Calculated properties

When a Pt interstitial in Si (zero net charge) is calculated with r²SCAN + T-matrix and Boltzmann transport (remark: this method missed its lab check; rough, as it's largely extrapolated to long waves; rough, as an atom is too loosely held to be harmonic), the phonon thermal conductivity at 300 K and a defect density of 1 × 10²¹ cm⁻³ is 12.1 W/(m·K).

When a K-on-C substitution in β-SiC (+3 charge state, excluding phonon scattering by free carriers) is calculated with PBEsol (partly with r²SCAN force constants) + T-matrix and Boltzmann transport (remark: the same calculation in r2SCAN missed its lab check on dopants that give free carriers; the defect's scattering is probably a little low; may not be converged in the phonon mesh; from a small supercell, whose images affect the defect strongly), the κ_lat(300 K) at a defect concentration of 1×10¹⁷ cm⁻³ is 481 W/(m·K), the lattice component of the thermal conductivity at 300 K with 1 × 10¹⁸ defects per cm³ is 466 W/(m·K), the phonon thermal conductivity at 300 K and a defect density of 1 × 10¹⁹ cm⁻³ is 382 W/(m·K) and the 300 K lattice thermal conductivity at a defect density of 1E20 cm-3 is 188 W/(m·K).

We ran HSE06 (partly with r²SCAN force constants) + T-matrix and Boltzmann transport on a vacancy on the Ga sublattice of ZnInGaO4 (R3m) (ordered structure, -3 charge state, defect concentration 1×10²⁰ cm⁻³, electron-phonon scattering neglected) (remark: the same calculation in r2SCAN missed its lab check on dopants that give free carriers; the defect's scattering is probably a little low; the real, disordered material conducts heat much less well; a lower structure may have been missed; this charge state may not be the stable one) and found that its 300 K lattice thermal conductivity k_⊥c is 19.3 W/(m·K) and its lattice contribution to the thermal conductivity in the c direction at 300 K is 14.8 W/(m·K).

When interstitial Ni in wurtzite AlN (P63mc) (neutral, 1e20 defects/cm³, averaged over directions) is calculated with HSE06 (partly with r²SCAN force constants) + T-matrix and Boltzmann transport (remark: the same calculation in r2SCAN missed its lab check), the κ_L (300 K, massless defect, IFC perturbation only) is 220 W/(m·K).

When an As-on-Ga substitution in α-Ga2O3 (uncharged defects at 1E20/cm3, mean over crystal directions) is calculated with PBEsol (partly with r²SCAN force constants) + T-matrix and Boltzmann transport (remark: the same calculation in r2SCAN missed its lab check; may not be converged in the phonon mesh), the lattice thermal conductivity κ_L at 300 K for a boundary mean free path of 20 nm is 5.42 W/(m·K), the lattice thermal conductivity κ_L at 300 K for a boundary mean free path of 100 nm is 8.19 W/(m·K) and the lattice thermal conductivity κ_L at 300 K for a boundary mean free path of 1000 nm is 11.9 W/(m·K).

We ran r²SCAN + T-matrix and Boltzmann transport on Se on C's site in C (Fd-3m) (neutral) (remark: this method missed its lab check) and found that its κ_lat(300 K) at a defect concentration of 1×10¹⁷ cm⁻³ is 2300 W/(m·K), its lattice component of the thermal conductivity at 300 K with 1 × 10¹⁸ defects per cm³ is 2040 W/(m·K), its phonon thermal conductivity at 300 K and a defect density of 1 × 10¹⁹ cm⁻³ is 1200 W/(m·K) and its 300 K lattice thermal conductivity at a defect density of 1E20 cm-3 is 356 W/(m·K).

When a vacancy on the As sublattice of GaAs (charge +3, defect conc. 1E20 cm-3, w/o free-carrier scattering) is calculated with r²SCAN + T-matrix and Boltzmann transport (remark: this method missed its lab check on dopants that give free carriers; the defect's scattering is probably a little low; a lower structure may have been missed; this charge state may not be the stable one), the lattice thermal conductivity κ_L at 300 K for a boundary mean free path of 20 nm is 4.45 W/(m·K), the lattice thermal conductivity κ_L at 300 K for a boundary mean free path of 100 nm is 7.32 W/(m·K) and the lattice thermal conductivity κ_L at 300 K for a boundary mean free path of 1000 nm is 10.8 W/(m·K).

When a Pd-on-Al substitution in α-Al2O3 (defect charge +1, conc. 1E20 cm-3, w/o free-carrier scattering, directional avg.) is calculated with HSE06 (partly with r²SCAN force constants) + T-matrix and Boltzmann transport (remark: the same calculation in r2SCAN missed its lab check on dopants that give free carriers), the κ_L (300 K, defect mass perturbation only) is 29.5 W/(m·K).

When a Ti-on-B substitution in zinc-blende BP (charge state +1, off-center Ti, free-carrier scattering neglected, defect concentration 1×10²⁰ cm⁻³) is calculated with HSE06 (partly with r²SCAN force constants) + T-matrix and Boltzmann transport (remark: the same calculation in r2SCAN missed its lab check on dopants that give free carriers; from a small supercell, whose images affect the defect strongly), the lattice thermal conductivity κ_L at 300 K for a boundary mean free path of 20 nm is 24.6 W/(m·K), the lattice thermal conductivity κ_L at 300 K for a boundary mean free path of 100 nm is 49.3 W/(m·K) and the lattice thermal conductivity κ_L at 300 K for a boundary mean free path of 1000 nm is 81.8 W/(m·K).

When Ir on Ga's site in wurtzite GaN (P63mc) (charge +2, no free-carrier scattering, 1e20 defects/cm³, averaged over directions) is calculated with r²SCAN + T-matrix and Boltzmann transport (remark: this method missed its lab check on dopants that give free carriers), the κ_L (300 K, defect mass perturbation only) is 111 W/(m·K).

We ran PBEsol (partly with r²SCAN force constants) + T-matrix and Boltzmann transport on O on N's site in wurtzite InN (P63mc) (charge +1, no free-carrier scattering, 1e20 defects/cm³, averaged over directions) (remark: the same calculation in r2SCAN missed its lab check on dopants that give free carriers; the defect's scattering is probably a little low; the host's gap nearly or wholly closes in this functional) and found that its lattice thermal conductivity κ_L at 300 K for a boundary mean free path of 20 nm is 11.3 W/(m·K), its lattice thermal conductivity κ_L at 300 K for a boundary mean free path of 100 nm is 29.6 W/(m·K) and its lattice thermal conductivity κ_L at 300 K for a boundary mean free path of 1000 nm is 63.1 W/(m·K).

We ran PBEsol (partly with r²SCAN force constants) + T-matrix and Boltzmann transport on a Ge-on-Al substitution in AlSb (+1 charge state, excluding phonon scattering by free carriers) (remark: the same calculation in r2SCAN missed its lab check on dopants that give free carriers; the defect's scattering is probably a little low) and found that its κ_lat(300 K) at a defect concentration of 1×10¹⁷ cm⁻³ is 40.8 W/(m·K), its lattice component of the thermal conductivity at 300 K with 1 × 10¹⁸ defects per cm³ is 40.6 W/(m·K), its phonon thermal conductivity at 300 K and a defect density of 1 × 10¹⁹ cm⁻³ is 39.5 W/(m·K), its 300 K lattice thermal conductivity at a defect density of 1E20 cm-3 is 32.0 W/(m·K) and its phonon thermal conductivity at 300 K and a defect density of 1 × 10²¹ cm⁻³ is 16.2 W/(m·K).

We ran HSE06 (partly with r²SCAN force constants) + T-matrix and Boltzmann transport on a Fe-on-Hf substitution in m-HfO2 (charge state -1, 5 unpaired electrons, free-carrier scattering neglected, directionally averaged) (remark: the same calculation in r2SCAN missed its lab check on dopants that give free carriers; the defect's scattering is probably a little low; leaves out scattering by the defect's spin or reorientation; the host's anharmonic force constants fit less well than usual) and found that its κ_lat(300 K) at a defect concentration of 1×10¹⁷ cm⁻³ is 13.1 W/(m·K), its lattice component of the thermal conductivity at 300 K with 1 × 10¹⁸ defects per cm³ is 13.0 W/(m·K), its phonon thermal conductivity at 300 K and a defect density of 1 × 10¹⁹ cm⁻³ is 12.9 W/(m·K), its 300 K lattice thermal conductivity at a defect density of 1E20 cm-3 is 11.4 W/(m·K) and its phonon thermal conductivity at 300 K and a defect density of 1 × 10²¹ cm⁻³ is 6.88 W/(m·K).

When a N interstitial in zinc-blende BAs (charge +1, defect conc. 1E20 cm-3, w/o free-carrier scattering) is calculated with r²SCAN + T-matrix and Boltzmann transport (remark: this method missed its lab check on dopants that give free carriers; rough, as an atom is too loosely held to be harmonic), the κ_L (300 K, massless defect, IFC perturbation only) is 150 W/(m·K).

We ran HSE06 (partly with r²SCAN force constants) + T-matrix and Boltzmann transport on C on Al's site in zinc-blende AlAs (F-43m) (neutral, 1 unpaired electron) (remark: the same calculation in r2SCAN missed its lab check; leaves out scattering by the defect's spin or reorientation; the change in the bonds probably reaches beyond the atoms calculated; from a small supercell, whose images affect the defect strongly) and found that its κ_lat(300 K) at a defect concentration of 1×10¹⁷ cm⁻³ is 100 W/(m·K), its lattice component of the thermal conductivity at 300 K with 1 × 10¹⁸ defects per cm³ is 98.9 W/(m·K), its phonon thermal conductivity at 300 K and a defect density of 1 × 10¹⁹ cm⁻³ is 89.8 W/(m·K), its 300 K lattice thermal conductivity at a defect density of 1E20 cm-3 is 54.5 W/(m·K) and its phonon thermal conductivity at 300 K and a defect density of 1 × 10²¹ cm⁻³ is 20.5 W/(m·K).